DFT results

wurtzite MgO with 1 Be for Mg in 16 formula units, at equilibrium lattice parameters by LDA (remark: not checked against measurements; the wurtzite cell's phonons weren't tested) => energy relative to the rock-salt phase 128.9 meV per formula unit
a-InGaZnO (In:Ga:Zn = 4:2:3), O atom (bonded to 2 In and 1 Ga; 2.74 Å from the defect) at an O vacancy (charge 0; the missing O was bonded to 1 In and 2 Ga; nearest metals Ga at 1.5 Å, In at 1.7 Å, Ga at 2.9 Å, In at 3.0 Å and Zn at 3.2 Å) by r²SCAN (remark: not checked against measurements; a learned potential made the glass; with the core hole its sign may differ) => ΔE_B(O 1s, initial state) with respect to the pristine-film O average -0.55 eV, O 1s binding energy shift in the initial-state approximation, relative to the same atom without the defect 0.08 eV